DFT results

crystal, symmetry, system, functional, remark, ΔEf [eV]
ordered AgTe0.5S0.5, Pc, "neutral Ag vacancy defect (VAg) (next to 3 Ag, 2 S and 1 Te), 32-atom cell, from the pure elements", DFT-HSE06, doubtful: it includes the strain energy of another functional's geometry, 0.49
Sr2Zn4GaSn3, P-4m2, "neutral Sr vacancy defect (VSr), 30-atom cell, from the pure elements", DFT-PBEsol, -, 2.97
tetragonal BiOCl, P4/nmm, "neutral Cl vacancy, 24-atom cell, from the pure elements", DFT (LDA), doubtful, 3.72
Pb7Se6Te, R-3m, "neutral Pb vacancy defect (VPb) (site 1 of 4), 42-atom cell, from the pure elements", DFT-HSE06, doubtful: it includes the strain energy of another functional's geometry, 2.49
Zr6PdTe2, P31m, "neutral Zr vacancy (12-fold site), 27-atom cell, from the pure elements", MACE-MPA-0 (machine-learned potential), -, 1.46
Y4PtAl3, Pmm2, "neutral Al antisite on the Pt site (AlPt), 32-atom cell, from the pure elements", SevenNet-0 (machine-learned potential), -, 1.58
In3AlNP3, R3m, "neutral Al vacancy defect (VAl) (site 2 of 2), 48-atom cell, from the pure elements", PET-OMat-S+D3(BJ) (machine-learned potential), -, 2.73
Ti3Ta3Ge4, C2, "neutral Ge antisite on the Ta site (GeTa) (6-fold site), 30-atom cell, from the pure elements", DFT-PBEsol, -, 2.94
PbCo2F6, P-31m, "neutral native Co interstitial (Co_i), 27-atom cell, from the pure elements", BLYP, doubtful: it includes the strain energy of another functional's geometry, 2.51
MnCoPd6, P4/mmm, "neutral Pd vacancy defect (VPd) (next to 4 Mn and 8 Pd), 32-atom cell, from the pure elements", DFT-HSE06, doubtful: it includes the strain energy of another functional's geometry, 1.48
Zr2MoAu, P4/mmm, "neutral Mo-on-Zr antisite, 32-atom cell, from the pure elements", DFT-HSE06, doubtful: it includes the strain energy of another functional's geometry, 1.26
Ti3Mo4RuN8, Cm, "neutral O interstitial, 32-atom cell, from the pure elements", DFT-HSE06, doubtful: it includes the strain energy of another functional's geometry, 1.83
Si5C, P-4m2, "neutral Si vacancy (site 2 of 6), 48-atom cell, C-rich", DFT (LDA), doubtful: it includes the strain energy of another functional's geometry, 2.73
ordered Sn0.5Ge0.5, P21, "neutral Sn vacancy defect (VSn) (site 2 of 3), 24-atom cell, Sn-rich", DFT-PBEsol, -, 1.78
Hf6PdAs2, P31m, "neutral native Hf interstitial (Hf_i), 27-atom cell, from the pure elements", DFT (LDA), doubtful: it includes the strain energy of another functional's geometry, 2.63
GaAl5P3As3, Pm, "neutral Ga antisite on the Al site (GaAl) (site 2 of 5), 24-atom cell, from the pure elements", DFT-PBEsol, -, 0.28
YNi4Zn8, C2/m, "neutral Zn antisite on the Ni site (ZnNi), 26-atom cell, from the pure elements", r2SCAN+rVV10, doubtful: it includes the strain energy of another functional's geometry, 0.19
ZrNbMoIr, F-43m, "neutral Mo vacancy defect (VMo), 32-atom cell, from the pure elements", DFT-r2SCAN, -, 0.85
TlGeVCl6, P312, "neutral Cl vacancy defect (Va_Cl), 27-atom cell, from the pure elements", MACE-MPA-0 (machine-learned potential), -, 1.98
SrPbSe2, R-3m, "neutral interstitial O (O_i), 28-atom cell, from the pure elements", DFT-PBEsol, -, -1.07
Mg14NiSn, P-6m2, "neutral Ni-on-Mg antisite (next to 10 Mg, 1 Ni and 1 Sn), 32-atom cell, from the pure elements", MACE-MPA-0 (machine-learned potential), -, 0.21
MgAg2Cu, I-4m2, "neutral interstitial H (H_i), 36-atom cell, from the pure elements", OFR2, doubtful: it includes the strain energy of another functional's geometry, 0.44
BaCu2Al3, Cmcm, "neutral Ba vacancy, 24-atom cell, from the pure elements", r2SCAN+SOC, doubtful: it includes the strain energy of another functional's geometry, 2.17
NaY3SiS7, P63, "neutral Na interstitial, 24-atom cell, from the pure elements", DFT-HSE06, -, 1.94
dimagnesium silicide, P-62m, "neutral native Si interstitial (Si_i), 54-atom cell, Mg-rich", DFT-PBEsol, -, -0.39
CsCrTe2, R3m, "neutral Cr vacancy defect (VCr), 28-atom cell, from the pure elements", revTPSS, doubtful: it includes the strain energy of another functional's geometry, 2.24
ordered Pb3CdSe0.5Te3.5, Pm, "neutral Cd antisite on the Pb site (CdPb) (site 6 of 6), 32-atom cell, from the pure elements", r2SCAN+SOC, doubtful: it includes the strain energy of another functional's geometry, 0.05
Ca3PtGa3Sn2, P31m, "neutral Sn antisite on the Ga site (SnGa), 27-atom cell, from the pure elements", optB88-vdW, doubtful: it includes the strain energy of another functional's geometry, 0.37
Cu2SnCl6, -, "neutral Cu vacancy defect (VCu) in a sheet, 36-atom cell, from the pure elements", DFT (LDA), doubtful: it includes the strain energy of another functional's geometry, -0.04
Sn8Si7C, P1, "neutral Sn vacancy defect (VSn) (site 2 of 8), 32-atom cell, from the pure elements", rSCAN, doubtful: it includes the strain energy of another functional's geometry, 1.59
MgPb4S5, Immm, "neutral S vacancy (site 3 of 3), 30-atom cell, from the pure elements", DFT (LDA), doubtful: it includes the strain energy of another functional's geometry, 2.67
TaNbNi, Fmmm, "neutral Ni vacancy, 36-atom cell, from the pure elements", DFT-r2SCAN, -, 2.65